formula; case; theory; C 2p contribution to the orbital from which the electron is removed in vertical ionisation [%]; H 1s contribution to the orbital from which the electron is removed in vertical ionisation [%]; N 2p contribution to the orbital from which the electron is removed in vertical ionisation [%]; Hf 5d contribution to the orbital from which the electron is removed in vertical ionisation [%]; r_rms of the orbital vacated on vertical ionisation [angstrom]
gaseous Hf(iPr)(NMe2)3; name: tris(dimethylamido)(isopropyl)hafnium; ωB97M-V//ωB97X-D3(BJ); 54; 16; 14; 7; 2.0